Simulation summary

r2SCAN+rVV10 with HSE06 band edges gives an Ar interstitial in 2H-WS2 (#194) (remark: a lower state may be missing) an only thermodynamically stable charge state of 0.00 e. r2SCAN+rVV10 with HSE06 band edges gives a substitutional O impurity at the Se site in wurtzite CdSe an only thermodynamically stable charge state of 0.00 e. r2SCAN+rVV10 with HSE06 band edges gives a substitutional Mg impurity at the Zn site in zinc-blende ZnTe an only thermodynamically stable charge state of 0.00 e. DD-RSH-CAM gives Mo on Sb's site in rhombohedral Sb2Te3 (R-3m) (remark: this method missed its lab check) an only thermodynamically stable charge state of 0.00 e. DD-RSH-CAM gives P on As's site in zinc-blende InAs (F-43m) (remark: this method missed its lab check) an only thermodynamically stable charge state of 0.00 e. DD-RSH-CAM gives a K interstitial in CuAu-ordered Ga0.5Al0.5As (ordered alloy) (remark: the carriers may be the host's own; a lower state may be missing; a further charge may be stable; this method missed its lab check) an only thermodynamically stable charge state of 1 e. r2SCAN with HSE06 band edges predicts that a substitutional Sb impurity at the As site in zinc-blende GaAs (#216) has an only thermodynamically stable charge state of 0.00 e. HSE06 predicts that a Si interstitial in 2H-MoTe2 (remark: a lower state may be missing; this method missed its lab check) has an only thermodynamically stable charge state of 0.00 e. HSE06 gives In on Al's site in zinc-blende AlP (F-43m) an only thermodynamically stable charge state of 0.00 e. r2SCAN with HSE06 band edges gives a substitutional B impurity at the Sc site in monoclinic ordered Sc0.125Al0.875N (#8) (ordered alloy) (remark: a further charge may be stable) an only thermodynamically stable charge state of 0.00 e. DD-RSH-CAM gives a substitutional P impurity at the As site in cubic BAs (#216) an only thermodynamically stable charge state of 0.00 e. r2SCAN+rVV10 with HSE06 band edges predicts that a substitutional As impurity at the Sb site in zinc-blende GaSb has an only thermodynamically stable charge state of 0.00 e. r2SCAN+rVV10 with HSE06 band edges gives a substitutional La impurity at the Al site in cubic ordered In0.75Al0.25As (#215) (ordered alloy) an only thermodynamically stable charge state of 0.00 e. r2SCAN+rVV10 with HSE06 band edges gives O on S's site in 3R-MoS2 (R3m) (on the 3a site with 3 Mo neighbours at a mean 2.40 Å) an only thermodynamically stable charge state of 0.00 e. r2SCAN with HSE06 band edges gives a substitutional In impurity at the Y site in monoclinic YAl3N4 (#8) (ordered alloy) an only thermodynamically stable charge state of 0.00 e. HSE06 gives a substitutional Pt impurity at the Sn site in α-SnO (#129) (remark: a further charge may be stable; this method missed its lab check) an only thermodynamically stable charge state of 0.00 e.